According to HISS, Fe at the Cu position in Cu3Au-type PtCu3 (1-in-24 replacement) has a density of states within about 0.4 eV of the Fermi level of 0.203 states/eV per atom, a spin polarisation near the Fermi level of -4.27 %, a net spin moment of the cell of 3.94 μB and a largest spin moment on one atom of 3.684 μB. At the HSE06 level, a neutral Au vacancy (next to 10 Au) in BaAu11Zn [P-1] (26-atom cell) shows a density of states within about 0.4 eV of the Fermi level of 0.237 states/eV per atom. At the SOGGA level, Mo substituting for Co in Heusler Co2MnGa [Fm-3m] (1 in 16) (remark: doubtful) shows a density of states within about 0.4 eV of the Fermi level of 0.814 states/eV per atom, a spin polarisation near the Fermi level of 40.70 %, a net spin moment of the cell of 30.33 μB and a largest spin moment on one atom of 2.729 μB. At the r2SCAN level, a neutral Sc vacancy (4-fold site) in Sc4BiS2 [P21/m] (28-atom cell) shows a density of states within about 0.4 eV of the Fermi level of 0.559 states/eV per atom.